Computed values

Calculations on the initial TS of Hf–N bond breaking in HfF₃–NH₂ (cluster model of oxidised HfN_x surface) by HF in aqueous solution (3 further explicit waters, etchant at 1 mol/L, a path on which the metal first binds the new group; at this point: Hf-F forms and H transfer) with B3LYP-D4/C-PCM yield a Hf–N distance to the leaving group of 2.360 Å, an abs(ν_imag) of 102 cm-1, a d(Hf–F) of the forming bond of 2.738 Å and an angle between the forming bond and the leaving-group bond of 129 °.